Formula	Case	Theory	Shortest bond length Ru-Ru [Å]	Longest bond length Ru-Ru [Å]	Bond length Ru-Ta (to the adsorbate) [Å]
clean Ru(0001)	surface Ru atom (bonded to 9 Ru, and to Ta of the adsorbate; level with the adsorbate-free surface's top heavy atom) beside intact adsorbed Ta(NtBu)(NEt2)3, surface coverage 0.63 nm⁻²	r²SCAN+rVV10	2.58	2.86	2.49